DFT results

Pt(111) on a LiCl(001) substrate by r2SCAN+rVV10 => equilibrium interfacial distance d0 2.69 Å
Rh(001) on a LiTaO₃(112̄0) substrate by r2SCAN+rVV10 => equilibrium interfacial distance d0 1.52 Å
W(110) on a TeO₂(100) substrate by r2SCAN+rVV10 (remark: the interface didn't stay intact) => equilibrium interfacial distance d0 1.11 Å
Ag(111) on an anatase-structured TiO₂(101) substrate by r2SCAN+rVV10 => equilibrium interfacial distance d0 2.26 Å
Ni(001) on a WO₃(010) substrate by r2SCAN+rVV10 => equilibrium interfacial distance d0 1.40 Å
Pb(111) on a Ta₂O₅(110) substrate by r2SCAN+rVV10 => equilibrium interfacial distance d0 2.40 Å
Re(0001) on a Ta₂O₅(100) substrate by r2SCAN+rVV10 => equilibrium interfacial distance d0 1.98 Å
Ni(001) on SrO-ended SrTiO3(001) (cubic perovskite structure) by r2SCAN+rVV10 => equilibrium interfacial distance d0 2.29 Å
Al(001) on a LaScO₃(100) substrate by r2SCAN+rVV10 => equilibrium interfacial distance d0 2.01 Å
NiAl(110) on a Pb-terminated PbTiO₃(100) substrate by r2SCAN+rVV10 => equilibrium interfacial distance d0 2.39 Å
Bi(0001) on an anatase-structured TiO₂(001) substrate by r2SCAN+rVV10 => equilibrium interfacial distance d0 2.57 Å
W(110) on a LaOBr(001) substrate by r2SCAN+rVV10 => equilibrium interfacial distance d0 2.60 Å